DFT results

| Compound | Space group | Case | Theory | Remark | Result |
|---|---|---|---|---|---|
| N2 Sc1 Y1 (010) surface | #12 | 5.0-Å-thick slab | DFT (PBEsol) | - | mean nearest-neighbour (NN) spacing 2.152 Å; film thickness measured between the outermost atomic centers 3.268 Å; shortest nearest-neighbor distance 2.025 Å |
| Cd1 Te2 Zn1 | #156 | Cd-site In (InCd) (site 2 of 3), 8.33% In doping | DFT (PBEsol) | doubtful | cell spin magnetic moment 0.333 μB; max. atomic spin moment ms 0.059 μB |